Computed values

With r²SCAN+rVV10, we obtain for monoclinic AlGa3N4(010) [wurtzite (11-20)]/orthorhombic Gd3GaO6(110) a work of separation of 1.66 J m-2, a minimum interfacial distance of 1.82 Å and an interface dipole barrier of 1.60 eV. Calculations on cubic lanthanum(111)/cubic YZn(111) with r²SCAN+rVV10 yield a work of separation of 2.12 J m-2, a minimum interfacial distance of 3.06 Å and a contact potential across the interface of -0.405 eV. With r²SCAN+rVV10, we obtain for cubic silver(111)/orthorhombic BaSiN2(010) (remark: this method failed a lab check: work of separation) a work of separation of 0.680 J m-2. With r²SCAN, we obtain for the cubic FeVSb(111) surface a surface energy γ of 1.58 J m-2. Calculations on hexagonal molybdenum phosphide (0001)/orthorhombic palladium disulfide (001) with r²SCAN+rVV10 (remark: this method failed a lab check: work of separation) yield a work of separation of 3.93 J m-2. Calculations on Ho on Ga2AsSb(001) with r²SCAN with HSE06 band edges (remark: this method failed a lab check: a barrier's change between two contacts on one III–V crystal; this method failed a lab check: a barrier's change between two nitrides or other such compounds on Si or Ge; 4f levels left out) yield a Schottky barrier Φ_n of -0.114 eV and a Schottky barrier Φ_p of 0.526 eV. With r²SCAN+rVV10, we obtain for hexagonal vanadium aluminum carbide (0001)/trigonal GST(0001) (remark: this method failed a lab check: work of separation) a work of separation of 1.97 J m-2. Calculations on orthorhombic lithium triborate (100) covered by orthorhombic FeAl6(100) with r²SCAN+rVV10 with HSE06 band edges (remark: this method failed a lab check: a barrier's change between two metals on one substrate) yield a Schottky barrier Φ_n of 1.90 eV and a Schottky barrier Φ_p of 6.52 eV. With r²SCAN+rVV10, we obtain for cubic copper(100)/rhombohedral neodymium aluminate (11-20) a minimum interfacial distance of 1.94 Å and an interface dipole barrier of 0.530 eV. With r²SCAN+rVV10, we obtain for tetragonal zirconium silicate (100)/cubic cadmium selenide (110) a work of separation of 0.836 J m-2, a minimum interfacial distance of 2.24 Å and an interface dipole barrier of 0.0232 eV. With r²SCAN, we obtain for AlZnSbTe (space group R3m) an optical dielectric constant calculated with r2SCAN of 9.06. Calculations on BaTe3 (space group P-421m) with HSE06 with spin-orbit coupling where it matters, over all directions yield a conduction-band effective mass of 0.64 mₑ. With HSE06 + SOC, we obtain for an InAlN (In fraction 0.125)/AlGaN (Al fraction 0.875) heterostructure on In0.125Al0.875N(0001) (remark: this method failed a lab check: barrier for holes) a valence band offset of In0.125Al0.875N with respect to Al0.875Ga0.125N of 0.0387 eV. Calculations on monoclinic magnesium molybdate (110) covered by cubic silver(110) with r²SCAN+rVV10 with HSE06 band edges (remark: this method failed a lab check: a barrier's change between two metals on one substrate) yield a Schottky barrier Φ_n of 0.635 eV and a Schottky barrier Φ_p of 4.48 eV. Calculations on cubic LaMg(100)/hafnium oxide (100) [Pca21] with r²SCAN+rVV10 (remark: this method failed a lab check: work of separation) yield a work of separation of 1.61 J m-2. Calculations on ZrNCl on PtTeS with r²SCAN+rVV10 with HSE06 band edges (remark: this method failed a lab check: barrier for holes) yield a valence band offset of PtTeS with respect to ZrNCl of 0.886 eV. Calculations on the (11-20) facet of Cu-Al compound Cu2Al3 (space group P-3m1) with r²SCAN yield a surface energy γ of 1.08 J m-2. Calculations on cubic LiGa(111)/hexagonal Zr2InN(0001) with r²SCAN+rVV10 yield a work of separation of 2.18 J m-2, a minimum interfacial distance of 2.73 Å and a contact potential across the interface of -1.43 eV. With r²SCAN+rVV10, we obtain for cubic gold(100)/cubic Li2AgSb(100) a minimum interfacial distance of 2.58 Å and an interface dipole barrier of 1.91 eV. Calculations on Fm-3m Pt(111) on P-3m1 Pr2O2S(01-11), fit 2 with r²SCAN+rVV10 with HSE06 band edges (remark: this method failed a lab check: a barrier's change between two metals on one substrate; 4f levels left out) yield a Schottky barrier Φ_n of 2.23 eV and a Schottky barrier Φ_p of 1.65 eV. Calculations on tetragonal dizirconium silicide (211)/cubic Bi12GeO20(110) with r²SCAN+rVV10 yield a minimum interfacial distance of 1.73 Å and an interface dipole barrier of 0.0554 eV. Calculations on a film of trigonal CaMg2Sb2(0001) on rhombohedral alumina(0001) with r²SCAN+rVV10 with HSE06 band edges yield a valence band offset of CaMg2Sb2 with respect to Al2O3 of 4.62 eV and a conduction band offset of CaMg2Sb2 with respect to Al2O3 of -2.40 eV. Calculations on a film of rhombohedral indium monoselenide (0001) on tetragonal K2MgH4(001) with r²SCAN+rVV10 with HSE06 band edges yield a valence band offset of InSe with respect to K2MgH4 of -0.930 eV and a conduction band offset of InSe with respect to K2MgH4 of -4.41 eV. Calculations on orthorhombic potassium niobate (010) covered by hexagonal Ti2InN(0001) with r²SCAN+rVV10 with HSE06 band edges (remark: this method failed a lab check: a barrier's change between two metals on one substrate) yield a Schottky barrier Φ_n of -0.149 eV and a Schottky barrier Φ_p of 3.44 eV.